Computed values

Formula, Space group, Case, Method, Remark, Result
CoAl, Pm3̄m, "in shear on (112) along [-1-11], other stresses relaxed", r²SCAN, -, length of the most stretched Co–Co bond at 17.5% shear strain 3.129 angstrom; length of the most stretched Co–Co bond at 21% shear strain 3.194 angstrom; length of the most stretched Co–Co bond at 24.5% shear strain 3.259 angstrom; length of the most stretched Co–Co bond at 28% shear strain 3.324 angstrom; length of the most stretched Co–Co bond at 31.5% shear strain 3.385 angstrom; length of the most stretched Co–Co bond at 35% shear strain 3.441 angstrom
Co, P63/mmc, "in tension along [10-10], other stresses relaxed", GGA-PBEsol, past the first instability in PBEsol, bond length d of the most stretched Co–Co pair at a tensile strain of 27.5% 2.962 angstrom; bond length d of the most stretched Co–Co pair at a tensile strain of 30% 3.011 angstrom